Simulation summary

| formula | space group | case | method | remark | electronic density of states near the Fermi level (within about 0.2 eV) [states/eV per atom] |
|---|---|---|---|---|---|
| tetragonal Ba5GaMg4 (101) surface | P4/mmm, tetragonal | 8.1 Å film | LDA | doubtful | 1.127 |